First-principles data

Calculations on a thin film exposing the (101̄0) face of NbN (thickness of about 8 Å, with substitution of the outermost Nb by Zr) with LDA yield a vacuum work function of 3.03 eV.
Calculations on the (11-20) surface of NiPt (P-6m2) (6.7 Å film) with r²SCAN yield a vacuum work function of 4.84 eV.
With GGA-PBEsol, we obtain for the (101̄0) facet of HfFeGe (P6̄2m) (5.6 Å thick film) a vacuum work function of 3.86 eV.
With BLYP, we obtain for the (010) facet of TiVSi₄ (Amm2) (7.0 Å thick film) a vacuum work function of 3.92 eV.
With GGA-PBE, we obtain for the (100) facet of PtNiGe₂ (Pmn2₁) (7.3 Å thick film) a vacuum work function of 4.64 eV.
With GGA-PBEsol, we obtain for the (010) surface of MgCdZn2O4 (Amm2) (3.9 Å film) a vacuum work function of 5.67 eV.
With r²SCAN, we obtain for the (112̄0) facet of Co₂AsI (P6̄m2) (7.2 Å thick film) a vacuum work function of 4.53 eV.
With GGA-PBEsol, we obtain for a thin film exposing the (112̄0) face of LiSn₂As₂ (thickness of about 8 Å, with substitution of the outermost Sn by Ga) a vacuum work function of 4.48 eV.
Calculations on the (001) facet of Pd₃Ni (C2/c) (6.6 Å thick film) with LDA yield a vacuum work function of 5.54 eV.
Experimentally, Te (P3121) has a work function of 4.72 eV. With r2SCAN+D4, we obtain for the (0001) facet of trigonal Te (9.9 Å thick film) a vacuum work function of 4.70 eV.
With HSE, we obtain for the (010) facet of ordered Ta₀.₅Nb₀.₅As₂ (Cm) (8.4 Å thick film) (remark: doubtful) a vacuum work function of 4.68 eV.
With r²SCAN, we obtain for the (010) facet of PtPd₂Ni₃Si₃ (Amm2) (5.3 Å thick film) a vacuum work function of 4.66 eV.
Experimentally, the (001) surface of Cu (Fm-3m) has a work function of 4.59 eV (fcc, single crystal, (001) face). Calculations on the (001) facet of Cu (7.3 Å thick film) with GGA-PBEsol yield a vacuum work function of 4.62 eV.
With vdW-DF-cx, we obtain for an atomically thin sheet of ordered W₀.₂₅Mo₀.₇₅Se₀.₂₅Te₁.₇₅ (Pm) (1 layer thick) a vacuum work function of 4.49 eV.
With r²SCAN, we obtain for the (001) facet of MoPt2-type VNi₂ (11.3 Å thick film) a vacuum work function of 4.94 eV.
With GGA-PBE, we obtain for an atomically thin sheet of ordered TaSe₀.₅S₁.₅ a vacuum work function of 5.76 eV.
Calculations on a (11-20) film of ZrWC2 (about 9 Å thick (on the ordered crystal's own axes), with Mo for the outermost W) with GGA-PBE yield a vacuum work function of 3.27 eV.
Calculations on the (110) surface of rock-salt CrN (Fm-3m) (7.2 Å film) with GGA-PBEsol (remark: not the ground state; doubtful: the cells may be in different spin or electronic states, so their differences needn't come from the stated change) yield a vacuum work function of 4.67 eV.
When Ga (Cmce) is measured, the work function is 4.1 eV. With GGA-PBE, we obtain for the (010) facet of Ga (Cmce) (7.7 Å thick film) a vacuum work function of 4.27 eV.
With GGA-PBE, we obtain for the (101̄0) facet of TaSiC₂ (P6₃mc) (5.6 Å thick film) a vacuum work function of 4.19 eV.
Experimentally, Ag (Fm-3m) has a work function of 4.74 eV. With rev-vdW-DF2, we obtain for the (112̄0) facet of hcp Ag (P6₃/mmc) (7.3 Å thick film) a vacuum work function of 4.57 eV.
With vdW-DF-cx, we obtain for a neutral Se-on-Nb antisite in a sheet of NbSSe (36-atom cell) (remark: doubtful) a vacuum work function of 5.86 eV.
With GGA-PBEsol, we obtain for the (100) facet of CeMn₂Ge₂ (I4/mmm) (3.9 Å thick film) (remark: doubtful) a vacuum work function of 4.11 eV.
Calculations on the (11-20) surface of AuNiPdSn (P3m1) (8.0 Å film) with GGA-PBE yield a vacuum work function of 4.61 eV.
With PW91, we obtain for the (111) facet of L12 PtNi₃ (8.4 Å thick film) a vacuum work function of 4.97 eV.
Calculations on the (11-20) surface of Li4Ag2InBi (R3m) (7.0 Å film) with GGA-PBEsol yield a vacuum work function of 3.79 eV.
With GGA-PBE, we obtain for the (110) surface of L10 CoPt (P4/mmm) (9.4 Å film) a vacuum work function of 5.08 eV.
With r²SCAN, we obtain for the (001) facet of B20-type MnGe (9.5 Å thick film) a vacuum work function of 4.35 eV.
Calculations on a thin film exposing the (110) face of InSb (thickness of about 9 Å, with substitution of the outermost Sb by N) with GGA-PBE yield a vacuum work function of 4.65 eV.
Calculations on the (112̄0) facet of ordered NiP₀.₅As₀.₅ (P6̄m2) (3.5 Å thick film) with GGA-PBE yield a vacuum work function of 4.79 eV.
With PW91, we obtain for the (10-10) surface of MgNi2O3 (P-3m1) (10.3 Å film) a vacuum work function of 4.43 eV.
Calculations on the (001) facet of Mg₂ZnSi₂ (P2/c) (13.3 Å thick film) with r²SCAN yield a vacuum work function of 3.73 eV.